{"formula": "Zr2P3I3", "sg": "Pm", "xc": "r²SCAN+D3(BJ)", "average distance from the Zr site to the atoms in its nearest-neighbour shell [Å]": 2.563}
{"formula": "Zr2NbCN2", "sg": "Pm", "xc": "DFT (PBEsol)", "average distance from the Zr site to the atoms in its nearest-neighbour shell [Å]": 2.238}
{"formula": "ZrSiO4 (zirconium(IV) silicate)", "sg": "P2", "xc": "DFT (PBEsol)", "average distance from the Zr site to the atoms in its nearest-neighbour shell [Å]": 2.028}
{"formula": "Zr2N2O", "sg": "Cc", "xc": "DFT (PBE)", "average distance from the Zr site to the atoms in its nearest-neighbour shell [Å]": 2.193}
{"formula": "ordered ZrNiGe0.25Si0.75", "sg": "Pm", "xc": "DFT (PBEsol)", "average distance from the Zr site to the atoms in its nearest-neighbour shell [Å]": 2.880}
{"formula": "Zr3CoNi4Si4", "sg": "Pm", "xc": "DFT (PBEsol)", "average distance from the Zr site to the atoms in its nearest-neighbour shell [Å]": 2.911}
{"formula": "Zr2WPtSi4", "sg": "Pm", "xc": "DFT (PBE)", "average distance from the Zr site to the atoms in its nearest-neighbour shell [Å]": 2.903}
{"formula": "Zr3NiSi4", "sg": "Pm", "xc": "DFT (PBEsol)", "average distance from the Zr site to the atoms in its nearest-neighbour shell [Å]": 2.839}